Calculations on the (110) facet of NbRhAl2 in P4/mmm, #123 (4.1 Å film) with r²SCAN yield a vacuum work function of 4.29 eV.
With r²SCAN, we obtain for the (100) surface of Ga3NPSb in Imm2 (5.5 Å film) a vacuum work function of 4.60 eV.
With PBEsol, we obtain for a slab model of the (10-10) surface of ordered Zr0.5Ti0.5Mn2 (about 12 Å thick) a vacuum work function of 3.67 eV.
Calculations on the (101) facet of Ru2ZnAl3 in P4/mmm, #123 (11.7 Å film) with HSE06 yield a vacuum work function of 3.78 eV.
Calculations on the (0001) facet of Mg3YCu3 in P6_3/m, #176 (4.4 Å film) with r²SCAN yield a vacuum work function of 4.02 eV.
Calculations on the (100) facet of TaNi7As2 in I4/mmm, #139 (3.7 Å film) with PBEsol yield a vacuum work function of 4.63 eV.
With r²SCAN, we obtain for the (11-20) surface of Au3Cu in R-3m (8.5 Å film) a vacuum work function of 4.90 eV.
With r²SCAN, we obtain for the (110) surface of IrNi3CuAl5 in P4mm (8.2 Å film) a vacuum work function of 4.87 eV.